DFT results

CeGaO3 [Pnma], (001) slab, 5.4 Å thin film by HSE06 => net magnetization 0.20 μ_B/atom
Sc5Te2 [Cmcm], neutral native tellurium interstitial (Te_i), 28-site supercell, μ_Sc at the Sc-rich limit by r2SCAN => ΔEf 5.25 eV